Calculated properties

compound, symmetry, system, theory, calculated E_gap [eV]
Ca2SnF8, C2/m, -, RS-DDH, 9.96
Ni2TaAl3, Cmmm, in the Ti2TaAl3 lattice, HISS, 0.00